An O atom (bonded to 1 Ga and 2 Zn; to 2 Ga and 2 Zn without the defect; 2.67 Å from the defect) at an O vacancy (charge +2; the missing O was bonded to 1 In, 2 Ga and 1 Zn; nearest metals In at 2.3 Å, Zn at 2.3 Å, Ga at 2.4 Å, Ga at 2.7 Å and Ga at 2.9 Å) in amorphous InGaZnO4 was studied in LAK on r²SCAN geometries (remark: such values missed their lab check; a learned potential made the glass; includes a lasting rearrangement of the glass), where its C_Q(¹⁷O) equals -2.84 MHz.